Calculated properties

Crystal; Symmetry; Method; Result
PdSb₂ (palladium antimonide); #205; r²SCAN+rVV10; "plasma frequency along a 2.85 eV; plasma frequency along b 2.85 eV; plasma frequency along c 2.85 eV; highest plasma frequency of any direction 2.85 eV"
CsBa₂Bi₂O₇ (cesium barium bismuth oxide); #107; r²SCAN; "plasma frequency along a 2.94 eV; plasma frequency along b 2.94 eV; plasma frequency along c 0.04 eV"
NbBe2; P63/mmc; r²SCAN+rVV10; "plasma frequency along a 3.14 eV; plasma frequency along b 3.14 eV; plasma frequency along c 3.84 eV; highest plasma frequency of any direction 3.84 eV"
TiTaSe (titanium tantalum selenide); #129; r²SCAN+rVV10; "plasma frequency along a 4.43 eV; plasma frequency along b 4.43 eV; plasma frequency along c 1.14 eV; highest plasma frequency of any direction 4.43 eV"
Nb-Mo compound Nb₃Mo₂; #139; r²SCAN+rVV10; "plasma frequency along a 7.83 eV; plasma frequency along b 7.83 eV; plasma frequency along c 6.47 eV; highest plasma frequency of any direction 7.83 eV"
LiHfS2; R3m; r²SCAN+rVV10; "plasma frequency along a 5.21 eV; plasma frequency along b 5.21 eV; plasma frequency along c 1.18 eV; highest plasma frequency of any direction 5.21 eV"
Hf₂Se₃ (hafnium selenide); #9; r²SCAN+rVV10; "plasma frequency along a 3.64 eV; plasma frequency along b 3.80 eV; plasma frequency along c 1.50 eV; highest plasma frequency of any direction 3.80 eV"
alpha-MoSi₂; #139; r²SCAN+rVV10; "plasma frequency along a 2.17 eV; plasma frequency along b 2.17 eV; plasma frequency along c 2.66 eV; highest plasma frequency of any direction 2.66 eV"
LuCuIn; P-62m; r²SCAN+rVV10; "plasma frequency along a 2.67 eV; plasma frequency along b 2.67 eV; plasma frequency along c 5.97 eV; highest plasma frequency of any direction 5.97 eV"
Bi₂Ge₃S₆; #160; r²SCAN+rVV10; "plasma frequency along a 1.60 eV; plasma frequency along b 1.60 eV; plasma frequency along c 0.57 eV; highest plasma frequency of any direction 1.60 eV"
Sc-Pt compound Sc₃Pt₂; #127; r²SCAN+rVV10; "plasma frequency along a 2.48 eV; plasma frequency along b 2.48 eV; plasma frequency along c 3.35 eV; highest plasma frequency of any direction 3.35 eV"
TlSn2Se3; Immm; r²SCAN+rVV10; "plasma frequency along a 3.68 eV; plasma frequency along b 5.08 eV; plasma frequency along c 3.67 eV; highest plasma frequency of any direction 5.08 eV"